We ran GGA-PBEsol on Si,Sn-codoped polar orthorhombic HfO$_{2}$ (Pca2₁) with 3.12% Si and 3.12% Sn on the cation sites (σ = 0, Hf$_{30}$SiSnO$_{64}$ SQS (one configuration), monodomain, direction 1 = longest axis, direction 3 = +P defined from the fluorite structure) (remark: not checked against measurements) and found that its piezoelectric constant d33 is -2.4 pm/V, its piezoelectric constant d31 is -6.2 pm/V, its piezoelectric constant d32 is -1.6 pm/V, its piezoelectric constant d15 is -6.4 pm/V, its piezoelectric constant d24 is 8.8 pm/V and its piezoelectric constant d33,f of a clamped film (along c) is -4.40 pm/V.